First-principles data

DFT (r2SCAN) predicts that the (041) surface of Ba3NiZn2 (Cmcm) (no spin) has an E_vac − EF of 2.4 eV.
DFT (r2SCAN) gives the AlTa₂C MAX phase (0001) surface (P6₃/mmc, #194) (remark: on the Al side of (0001), with the saddle 0.54 eV below the gas) an energy barrier for dissociating gaseous H₂O on the surface (r²SCAN) of 0.00 eV.
DFT (r2SCAN) gives the (100) surface of LiAlO2 (P41212) a non-dissociative CH₄ adsorption energy with the r2SCAN functional of -0.20 eV.
DFT (r2SCAN) gives the tetragonal ordered Cu₃Ta₀.₂Nb₀.₈S₄ (100) surface (P4̄2m, #111) an E_surf of 0.6 J/m².
DFT (r2SCAN) gives trigonal In₂Ni₃Mg (P3̄m1, #164) a modulus of rigidity of 46 GPa and a Young modulus of 123 GPa.
DFT (r2SCAN) gives the tetragonal AuPdCs₂I₅ (101) surface (P4/mmm, #123) (remark: perhaps lowered by a distortion) an E_surf of 0.1 J/m².
DFT (r2SCAN) predicts that PdPtIn2 (P-3m1) has a compression modulus of 127 GPa.
DFT (r2SCAN) predicts that monoclinic V₅KO₈ (C2/m, #12) has a modulus of rigidity of 48 GPa and a Young modulus of 125 GPa.
DFT (r2SCAN) gives CaLaGaHfO6 (Pc) a theoretical electronic band gap of 5.2 eV.
revTPSS predicts that cubic Al₁₆GeSb₁₅ (I4̄3m, #217) has a magnetic moment per atom of 0.0 μB/atom.
DFT (r2SCAN) gives the cubic Sr₂Ge (111) surface (Fm3̄m, #225) (remark: on (111), C next to Sr, H to Ge) a r2SCAN dissociative adsorption energy of CH₄ (adjacent fragments) of 0.59 eV.
DFT (PBEsol) predicts that the hexagonal AgNi₂Mg₃La₃ (112̄0) surface (P6̄2m, #189) (spin-restricted) has an E_surf of 0.9 J/m².
DFT (r2SCAN) predicts that Zn7Ge(SH)8Cl8 (P1) has a mass density of 2.65 g cm⁻³, an energy above the convex hull of competing phases of 22 meV per atom and an atomization energy per atom of 2.86 eV atom⁻¹.
hybrid DFT (HSE06) gives spurrite Ca₅Si₂O₁₁C a theoretical electronic band gap of 6.4 eV.
DFT (r2SCAN) predicts that Pb5Ru8O26 (R-3m) has a mass density of 7.14 g cm⁻³, an energy above the convex hull of competing phases of 17 meV per atom, an atomization energy per atom of 4.69 eV atom⁻¹ and a DOS at EF of 0.15 per eV per atom.
DFT (r2SCAN) gives monoclinic TaTiHf₅MgN₁₀ (Cm, #8) a modulus of rigidity of 109 GPa and a Young modulus of 275 GPa.
r²SCAN+rVV10 predicts that hexagonal Y₄Si₉ (P6̄, #174) has a magnetic moment per atom of 0.0 μB/atom.
DFT (r2SCAN) gives Th2TiN3 (Immm) a formation energy from the elements of -1.8 eV atom⁻¹.
DFT (r2SCAN) predicts that rhombohedral HfPbO₃ (R3c, #161) has a magnetic moment per atom of 0.0 μB/atom.
DFT (r2SCAN) predicts that the trigonal Al₂TlS₃ (0001) surface (P3̄m1, #164) (a different cut) has an E_surf of 0.0 J/m².
hybrid DFT (HSE06) predicts that orthorhombic Ba₄KRbSbAsO₂ (Pmma, #51) has a theoretical electronic band gap of 1.0 eV.
HSE06+D3 predicts that orthorhombic ScBiS₃ (Pnma, #62) has a formation energy from the elements of -1.3 eV atom⁻¹.
the study of doping limits (r²SCAN, against HSE06's band edges) gives LiBa3SbO6 (R-3c) an n-type Fermi-level limit below EC of 0.91 eV and an E_pin(p-type) − E_VBM of 0.87 eV.
RPBE gives the (100) surface of MgHf3N4 (Pm-3m) (remark: on the MgHfN2 side of (100), next to Hf and N) a RPBE activation energy for H₂ dissociation from the gas phase of 0.55 eV, a H₂ dissociation TS energy (RPBE) of 0.55 eV and a RPBE energy of H₂ fragments coadsorbed on neighboring sites of 0.20 eV.
r²SCAN+rVV10 predicts that ZrO(SeO3) (Pnma) has a modulus of rigidity of 38 GPa and a Young modulus of 97 GPa.
DFT (r2SCAN) gives the (001) surface of Ni5Pt3 (Immm) an E_surf of 2.2 J/m².
DFT (r2SCAN) gives the (20-1) surface of TmZrGa4 (C2/m) an E_vac − EF of 3.7 eV.
hybrid DFT (HSE06) predicts that monoclinic SnK₂Se₂S (C2/m, #12) has a theoretical electronic band gap of 2.9 eV.
DFT (r2SCAN) predicts that hexagonal Al₃FeZr₂ (P6₃/mmc, #194) has an average energy of a set of vacancies of 2.27 eV.
DFT (r2SCAN) gives tetragonal ordered Sr₀.₅Ca₀.₅HfO₃ (P4₂/nmc, #137) a theoretical smallest direct gap of 4.75 eV.
a fit to the RPA's screening (on r²SCAN's bands) gives monoclinic GeSe₂ (P2₁/c, #14) a range-separation parameter μ of 1.17 Å⁻¹.
r²SCAN+rVV10 gives Bi4AuTe3 (R-3m) a modulus of rigidity of 17 GPa and a Young modulus of 44 GPa.